Simulation summary

Task: estimate the HSE06 hybrid DFT result for Cu3PtY2La2 [Pmm2, orthorhombic] (Pmm2 ordering, 50% unlike pairs) (remark: doubtful: it includes the strain energy of another functional's geometry).
Answer: relative energy vs. the Pmm2 ordering with 75% heteroatomic pairs -1.678 meV atom⁻¹